According to rev-vdW-DF2, the In_{Si} defect in TiNb2Si2 (P4/mbm) (1 in 12) (remark: doubtful: it includes the strain energy of another functional's geometry) has a substitution energy of 2.68 eV.

At the DFT (PBEsol) level, L21 ScPd2Al(110) surface (11.1 Å film) shows a work function of 3.99 eV.

According to DFT (r2SCAN), Zr2Ti2C3(010) surface (C2/m) (4.8 Å film) has a density of states within about 0.2 eV of the Fermi level of 0.567 states/eV per atom.

According to DFT (PBEsol), IrRu4Ni3 (P2/m) has a volume of 12.5 Å³/atom.